We ran optB88-vdW on a (11-20) slab of hexagonal Rh2Zn4GeSi [P-6m2, no. 187] (d_slab = 6.1 Å) and found that its WF is 4.9 eV.
We ran r2SCAN on a (11-20) slab of trigonal InB3N4 [P3m1, no. 156] (d_slab = 4.1 Å) and found that its γ_surf is 0.2 J m⁻².
When Fe_{Ni} in tetragonal SrNiGe3 (strontium nickel germanide) [I4mm, no. 107] (on 1 of 5 sublattice sites) is calculated with PBEsol, the density of states N(E) averaged over approximately EF ± 0.4 eV is 0.371 states/eV per atom.
We ran HSE06 on a (010) slab of monoclinic Ti5FeN6 (titanium iron nitride) [C2/m, no. 12] (d_slab = 8.9 Å) (remark: not the ground state) and found that its calculated Eg is 0.0 eV.
When Ni_{Cd} in cubic cadmium selenide [Fm-3m, no. 225] (on 1 of 16 sublattice sites) is calculated with r2SCAN (remark: doubtful), the substitutional energy is 1.5 eV.
When neutral V_{Cd} in orthorhombic CdHgZn2Te4 (cadmium mercury zinc telluride) [Amm2, no. 38] (32 atoms per supercell, pure elements as reference) is calculated with r2SCAN, the formation energy is 2.6 eV.
When the (110) surface of Y4ZnAl3 [P4/mmm] (10.0 Å film) is calculated with LDA, the WF is 3.0 eV.
We ran HSE06 on a (001) film of MnSi2 (about 15 Å thick, with Sn for the outermost Si) and found that its magnetization M is 0.5 μB per atom.
When a (100) slab of tetragonal CaPt2AlGe (calcium platinum aluminum germanide) [P4/nmm, no. 129] (d_slab = 8.2 Å) is calculated with HSE06, the calculated Eg is 0.0 eV.
When a (001) slab of monoclinic CdSnGe2O6 [C2/c, no. 15] (d_slab = 10.5 Å) is calculated with HSE06, the IP is 6.2 eV.
We ran HSE06 on the (100) surface of Zr2PtSi2 [Immm] (3.8 Å film) (remark: doubtful) and found that its density of states N(E) averaged over approximately EF ± 0.2 eV is 0.738 states/eV per atom.
When Al substituting for Ti in TiSn3S2Se6 [P3m1] (1 in 4) is calculated with rVV10, the substitutional energy is 1.5 eV.